| Compound | Space group | Case | Functional | Remark | Result |
|---|---|---|---|---|---|
| hexagonal lanthanum oxide | - | pair made of a Hf-on-La substitution and a Si-on-La substitution | HSE06 | the host may rearrange around Hf_La–Si_La(+4); the host may rearrange around Hf_La–Si_La(+5) | transition level (5+/4+) above Ev 0.37 eV; transition level (5+/4+) below Ec 4.94 eV |
| aluminum molybdenum sulfide AlMo4S8 | No. 216 | (111)-oriented surface, top layer Mo, then 3 S | r2SCAN | - | electron work function 3.41 eV |
| CuTiPSe5 | No. 2 | H interstitial | r²SCAN+rVV10 with HSE06 band edges | - | PL FWHM (300 K, hole capture, initial charge 0) 0.23 eV |
| half-Heusler MgNiBi(100) slab | - | top layer half a layer of Ni, then MgBi | r2SCAN | - | surface formation energy 1.05 J/m2 |
| β-gallium oxide | - | pair made of a Zn-on-Ga substitution and a vacancy on the O sublattice | HSE06 | - | pair binding energy ((Zn(Ga)-V(O))^{1+} from Zn(Ga)^{1-} + V(O)^{2+}, positive if bound) 1.31 eV; pair binding energy ((Zn(Ga)-V(O))^{1-} from Zn(Ga)^{1-} + V(O)^{0}, positive if bound) 0.51 eV |
| lead titanium oxide Pb2Ti3O8 | No. 12 | Pb antisite on the Ti site, Wyckoff position 4h (0, 0.26, 0.5) | r²SCAN+rVV10 with HSE06 band edges | further charges may be stable | zero-phonon line energy E_ZPL for capture of a hole by the defect with charge -1 1.52 eV; reorganization energy for hole capture by the q = -1 defect 1.06 eV; average phonon energy ⟨ħω⟩ for hole trapping at a defect of charge -1 48 meV; Huang–Rhys factor (lower bound) for hole capture in the -1 charge state 22.1; classical hole capture barrier (q = -1) 0.05 eV |
| strontium calcium phosphide Sr2CaP2 | No. 72 | H interstitial, in the growth limit that most favours this defect | r²SCAN+rVV10 with HSE06 band edges | - | formation energy at the VBM for charge state +1 0.37 eV; formation energy at the VBM for charge state -1 2.09 eV |
| YbPb | P4/mmm | (001) surface, ending in Yb over Pb | r2SCAN | - | electron work function 3.37 eV |